DFT results

Calculations on Ga on Zn's site next to Na on Zn's site in wurtzite ZnO (P63mc) (charge 0, C1 symmetry) with PBEsol at r2SCAN's lattice (remark: the defect has a further local mode, which wasn't calculated) yield a mean Na–O distance (defect Na to 4 O neighbours) of 2.193 Å.